Computed values

We ran r2SCAN+rVV10 on the reaction Mg-O + NH3 → Mg-NH2 + H-O of one molecule with one Mg-O bond in amorphous MgSiO3 (at one 2.09 Å bond picked as typical, with the attacked Mg bonded to 5 O, and the leaving O to 1 Si and 3 Mg at angles of 91°, 95° and 104° to the bond, before the molecule comes) (remark: a learned potential made the glass) and found that its Bader charge on Mg at the site of attack is 1.69 e and its atoms-in-molecules (AIM) net charge of the leaving oxygen is -1.65 e.
We ran transition-state theory on ωB97M-V//r2SCAN+rVV10 on the ligand transfer F* + BCl3 → Cl* + BFCl2, which hands Cl to a top Sn atom (originally bonded to 6 F; already with 2 Cl in place of as many F) on SnF$_4$(001) surface (1.65 nm² cell) (remark: r2SCAN+rVV10 missed its lab check on barriers) and found that its log10 of the gas-surface reaction rate per open site in s⁻¹ at 1 Torr and 150 °C, gas phase as the initial state is -3.7, its log10 of the gas-surface reaction rate per open site in s⁻¹ at 1 Torr and 250 °C, gas phase as the initial state is -2.9, its log10 of the gas-surface reaction rate per open site in s⁻¹ at 1 Torr and 350 °C, gas phase as the initial state is -2.3, its common logarithm of the elementary-step rate constant in s⁻¹ at 150 °C, referenced to the adsorbed state is 3.9, its common logarithm of the elementary-step rate constant in s⁻¹ at 250 °C, referenced to the adsorbed state is 5.2 and its common logarithm of the elementary-step rate constant in s⁻¹ at 350 °C, referenced to the adsorbed state is 6.1.
When the band of the bend of OH bonded to Si (mixed with the motion of the slab's own bonds; the lower in wavenumber of 2 such; 2 modes per cell) at the reacting site after the step O-SiMe3* + ZrCl4 → O-ZrCl3* + SiMe3Cl (earlier: SiMe3(NMe2) binds at O-H and loses NMe2 as HNMe2) on OH-terminated α-cristobalite SiO$_2$(101) with 4.9 single Si-OH groups per nm² (1.6 nm² cell) is calculated with r2SCAN+rVV10 (remark: the product may have lower forms; less sure, as it couples to atoms that were held), the share of the assigned vibration in the band is 65 %.
We ran DD-r2SCAN on the Mg$_{Ga}$–Ca$_{Ga}$ pair in GaN (gallium(III) nitride) (in its lowest form at each charge) (remark: the pair may not be bound; not checked against measurements) and found that its lowest eigenvalue of the elastic dipole tensor in charge state -2, with the Fermi level at the VBM (positive for lattice expansion) is 17.9 eV, its median eigenvalue of P$_{ij}$ for q = -2 and E$_F$ = E$_v$ (positive = lattice expansion) is 19.6 eV and its P$_{max}$(q = -2, E$_F$ = E$_{VBM}$), largest eigenvalue of the elastic dipole tensor (positive = expansion) is 19.9 eV.